DFT results

Crystal & Symmetry & System & Theory & Remark & Result \\
\hline
Ti2IrAl3 & P63/mmc & Co substituting for Ir, 1 in 6 & PET-OMat-S (machine-learned potential) & - & substitution energy 1.22 eV \\
ordered Zr0.75Ti0.25N & I4/mmm & (100) facet, slab thickness = 4.5 Å & PBEsol & doubtful & density of states within about 0.2 eV of the Fermi level 0.477 states/eV per atom \\